At the DFT-LDA level, ZnHgSSe (Cc, No. 9) shows a formation energy of -0.50 eV/atom. According to rev-vdW-DF2, CdPt2Si2 (C2/m, No. 12) has a formation energy of -0.42 eV/atom. At the HSE06 hybrid DFT level, Ga5NAs4 (I-4m2) shows a volume of 20.1 Å³/atom. According to mBEEF, InGaPSb (R3m) has a density of states within about 0.2 eV of the Fermi level of 0.118 states/eV per atom. According to HSE06+D3(BJ), NbSO (Pm) has a theoretical band gap of 0.00 eV. At the r2SCAN+D4 level, KCuCl2 (I-42d, No. 122) ((001) in-plane biaxial strain of -0.75%) (remark: without LO-TO splitting) shows a highest zone-center phonon of 270 cm-1. At the DFT-LDA level, MgAuAl (Cmcm) shows a density of states within about 0.2 eV of the Fermi level of 0.291 states/eV per atom. According to r2SCAN meta-GGA, Cr4PtGaS8 (F-43m) (remark: without LO-TO splitting) has a highest zone-center phonon of 407 cm-1.